Computed values

Task: estimate the ωB97M-V with measured sublimation enthalpies result for the reaction 6 AlH3(N(CH3)3)(g) + WCl6(g) → W(s) + 6 AlCl(g) + 6 N(CH3)3(g) + 9 H2(g) (remark: this method missed its lab check).
Answer: Δ_rH(298 K) 2.37 eV